HSE06 hybrid DFT gives Mg2Cd3STe4 in Cm a lattice parameter a of 14.95 Å, a b of 4.505 Å, a cell length c of 11.05 Å, a ρ of 4.781 g/cm3, a mean nearest-neighbour (NN) spacing of 2.699 Å and a conventional unit-cell parameter β of 119.9 degrees.